Simulation summary

Within rev-vdW-DF2, the band of the antisymmetric N-H stretch of weakly hydrogen-bonded NH2 bonded to Si (one mode per cell) at the reacting site after the step N-H* + Hf(NMe2)4 → N-Hf(NMe2)3* + HNMe2 on β-Si$_{3}$N$_{4}$(0001) surface terminated with 6.0 NH$_{2}$ and 6.0 NH per nm² (1.5 nm² cell) (remark: the product may have lower forms) is found to have an average length of the bonds undergoing the stretching vibration of 1.020 angstrom.
Within rev-vdW-DF2, the band of the antisymmetric Ge-H stretch of GeH3 bonded to Si (2 modes per cell) at the reacting site after the step Ge2H6(g) → GeH3* + GeH3* (at two top atoms that face each other across a trough (bare Si and bare Si)) on Si(110) with adsorbed H covering the rest of the surface (1.3 nm² cell) (remark: the product may have lower forms) is found to have an average length of the bonds undergoing the stretching vibration of 1.539 angstrom.
The band of the C-C stretch of CH3 bonded to C (mixed with the N-C stretch of CH2 bonded to C and N; the lower in wavenumber of 2 such; 2 modes per cell) at the reacting site after the step O-H* + O-Hf(NEtMe)3* → (O)2Hf(NEtMe)2* + HNEtMe (earlier: Hf(NEtMe)4 binds at O-H and loses NEtMe as HNEtMe) on amorphous SiO$_{2}$ with a surface OH density of 4.1 nm⁻² (1.5 nm² cell) was studied in DFT-PBEsol (remark: one small patch, and a learned potential made the glass; the product may have lower forms), where its average length of the bonds undergoing the stretching vibration equals 1.522 angstrom.
The band of the antisymmetric Zn-O stretch of O bonded to Al and two Zn (mixed with the skeletal bend at Al bonded to two Cl and two O; one mode per cell) at the reacting site before the step O-H* + O-AlCl2* → (O)2AlCl* + HCl (earlier: AlCl3 monomer binds at O-H and loses Cl as HCl) on amorphous InGaZnO4 with 6.9 OH per nm² (1.2 nm² cell) was studied in r2SCAN+rVV10 (remark: one small patch, and a learned potential made the glass; other bonds also changed, which the equation doesn't show), where its average length of the bonds undergoing the stretching vibration equals 1.944 angstrom, its longitudinal Cartesian force constant between the bonded atoms equals 7.3 eV/Å² and its share of the assigned vibration in the band equals 47 %.
Within rev-vdW-DF2, the band of the antisymmetric Mo-C stretch of C bonded to Mo and O (3 modes per cell) at the reacting site after the step Mo(CO)6 → Mo(CO)5* + CO* on bare (111)-oriented Cu (0.9 nm² cell) (remark: the product may have lower forms) is found to have an average length of the bonds undergoing the stretching vibration of 2.063 angstrom.
Within DFT-PBEsol, the band of the antisymmetric Hf-O stretch of OH bonded to two Hf (mixed with the antisymmetric Hf-N stretch of NH bonded to three Hf; one mode per cell) at the reacting site after the step N-H* + HfCl4 → N-HfCl3* + HCl on aminated monoclinic HfO$_{2}$(001) with 3.8 bridging NH$_{2}$ and 3.8 bridging OH per nm² (1.1 nm² cell) (remark: the product may have lower forms) is found to have an average length of the bonds undergoing the stretching vibration of 2.070 angstrom.
Within DFT-PBEsol, the band of the symmetric N-C stretch of CH3 bonded to N (mixed with the rock of CH3 bonded to N; one mode per cell) at the reacting site after the step SiMe3(NMe2) → SiMe3* + NMe2* on clean GaN(10$\bar{1}$0) (1.0 nm² cell) (remark: the product may have lower forms) is found to have an average length of the bonds undergoing the stretching vibration of 1.442 angstrom.
Within DFT-PBEsol, the band of the Ni-C stretch of C bonded to Ni and O (one mode per cell) at the reacting site after the step Ni(CO)4 → Ni(CO)3* + CO* on bare (0001)-oriented Ru (1.0 nm² cell) (remark: the product may have lower forms) is found to have an average length of the bonds undergoing the stretching vibration of 1.759 angstrom.
Within r2SCAN+rVV10, the band of the symmetric Zn-F stretch of F bonded to two Zn (4 modes per cell) on fluorinated wurtzite ZnO(10-10), with 11.9 F per nm² (1.3 nm² cell) is found to have an average length of the bonds undergoing the stretching vibration of 1.940 angstrom, a longitudinal Cartesian force constant between the bonded atoms of 7.4 eV/Å² and a share of the assigned vibration in the band of 72 %.
Within DFT-PBEsol, the band of the W-F stretch of F bonded to Mo and W (mixed with the antisymmetric Mo-F stretch of F bonded to Mo and W; 3 modes per cell) at the reacting site after the step MoF6 → MoF5* + F* on bare (110)-oriented W (1.1 nm² cell) (remark: the product may have lower forms) is found to have an average length of the bonds undergoing the stretching vibration of 2.119 angstrom.
Within r2SCAN+rVV10, the band of the Ge-O stretch of OH bonded to Ge (3 modes per cell) at the reacting site before the step O-H* + Hf(NEtMe)4 → O-Hf(NEtMe)3* + HNEtMe on Ge(100)-(2×1):H,OH (one of each per dimer, OH at the same end of every dimer in a row) (1.3 nm² cell) is found to have an average length of the bonds undergoing the stretching vibration of 1.808 angstrom and a longitudinal Cartesian force constant between the bonded atoms of 19.1 eV/Å².
Within r2SCAN+rVV10, the band of the Rh-F stretch of F bonded to Mo and Rh (mixed with the skeletal bend at Mo bonded to five F and three Rh; 2 modes per cell) at the reacting site after the step MoF6 → MoF5* + F* on bare (111)-oriented Rh (1.0 nm² cell) (remark: the product may have lower forms) is found to have an average length of the bonds undergoing the stretching vibration of 2.230 angstrom, a longitudinal Cartesian force constant between the bonded atoms of 1.5 eV/Å² and a share of the assigned vibration in the band of 53 %.
Within rev-vdW-DF2, the band of the Mo-F stretch of F bonded to Mo and W (4 modes per cell) at the reacting site after the step WF6 → WF5* + F* on bare (110)-oriented Mo (1.1 nm² cell) (remark: the product may have lower forms) is found to have an average length of the bonds undergoing the stretching vibration of 2.214 angstrom.